Calculated properties

orthorhombic Ge2N2O(110) slab in Imm2, no. 44, 5.9-Å-thick slab / HSE06 / E_vac − E_VBM: 7.31 eV
Al3P2As in Imm2, (100) surface, 7.8 Å film / LDA / E_vac − E_VBM: 5.80 eV